- orthorhombic AuS2Cl (space group C2221), +0.5% uniaxial strain along [100]: r2SCAN+D3(BJ) median optical transition energy E_med 2.470 eV, elastic strain energy 0.189 meV/atom, uniaxial stress (tension positive) 0.566 GPa
- 2H-YCuO2 (space group P63/mmc), -1.5% biaxial strain in the (0001) plane: mBJ median optical transition energy E_med 7.189 eV